Computed values

[r²SCAN] YMn8Fe4 (Cm): r.m.s. amplitude of vibration of yttrium parallel to the a axis at 298 K = 0.080 Å, u_rms(Y) along b at 298 K = 0.073 Å, Y c-axis RMS displacement at 298 K = 0.079 Å, r.m.s. amplitude of vibration of manganese parallel to the a axis at 298 K = 0.077 Å, u_rms(Mn) along b at 298 K = 0.079 Å, Mn c-axis RMS displacement at 298 K = 0.077 Å
[r²SCAN] PrPtAl intermetallic (Pnma, no. 62): r.m.s. amplitude of vibration of aluminum parallel to the a axis at 298 K = 0.096 Å, u_rms(Al) along b at 298 K = 0.095 Å, Al c-axis RMS displacement at 298 K = 0.093 Å
[r²SCAN] BeSnAsP (Cc, no. 9): r.m.s. amplitude of vibration of arsenic parallel to the a axis at 298 K = 0.082 Å, u_rms(As) along b at 298 K = 0.083 Å, As c-axis RMS displacement at 298 K = 0.084 Å, r.m.s. amplitude of vibration of phosphorus parallel to the a axis at 298 K = 0.082 Å, u_rms(P) along b at 298 K = 0.083 Å, P c-axis RMS displacement at 298 K = 0.080 Å
[r²SCAN] CuPdTeO6 (C2/c, no. 15): r.m.s. amplitude of vibration of copper parallel to the a axis at 298 K = 0.095 Å, u_rms(Cu) along b at 298 K = 0.069 Å, Cu c-axis RMS displacement at 298 K = 0.089 Å, r.m.s. amplitude of vibration of palladium parallel to the a axis at 298 K = 0.055 Å, u_rms(Pd) along b at 298 K = 0.055 Å, Pd c-axis RMS displacement at 298 K = 0.067 Å
[r²SCAN] BiCuNiS3 (P212121): r.m.s. amplitude of vibration of nickel parallel to the a axis at 298 K = 0.097 Å, u_rms(Ni) along b at 298 K = 0.091 Å, Ni c-axis RMS displacement at 298 K = 0.092 Å, r.m.s. amplitude of vibration of sulfur parallel to the a axis at 298 K = 0.103 Å, u_rms(S) along b at 298 K = 0.097 Å, S c-axis RMS displacement at 298 K = 0.094 Å
[r²SCAN] YCuS2 (yttrium copper sulfide) (Pnma, no. 62): r.m.s. amplitude of vibration of yttrium parallel to the a axis at 298 K = 0.090 Å, u_rms(Y) along b at 298 K = 0.087 Å, Y c-axis RMS displacement at 298 K = 0.096 Å, r.m.s. amplitude of vibration of copper parallel to the a axis at 298 K = 0.134 Å, u_rms(Cu) along b at 298 K = 0.145 Å, Cu c-axis RMS displacement at 298 K = 0.119 Å
[r²SCAN] Ga2AlN3 (gallium aluminum nitride) (Imm2, no. 44): r.m.s. amplitude of vibration of nitrogen parallel to the a axis at 298 K = 0.061 Å, u_rms(N) along b at 298 K = 0.060 Å, N c-axis RMS displacement at 298 K = 0.061 Å
[r²SCAN] olivine-type Mn2SiS4 (Pnma, no. 62): r.m.s. amplitude of vibration of manganese parallel to the a axis at 298 K = 0.113 Å, u_rms(Mn) along b at 298 K = 0.112 Å, Mn c-axis RMS displacement at 298 K = 0.109 Å, r.m.s. amplitude of vibration of silicon parallel to the a axis at 298 K = 0.089 Å, u_rms(Si) along b at 298 K = 0.090 Å, Si c-axis RMS displacement at 298 K = 0.077 Å